{"formula": "CrMnCoSi", "sg": "F-43m", "xc": "r2SCAN+SOC", "spin-only magnetisation [T]": 0.50}
{"formula": "triclinic C10H10S8", "sg": "P-1", "xc": "r2SCAN+rVV10", "electron effective mass m_e* at 18° to [110] [m₀]": 4.9, "electron effective mass m_e* at 12° to [1−10] [m₀]": 10, "m_e* at 8° from the ab-plane normal [m₀]": 29}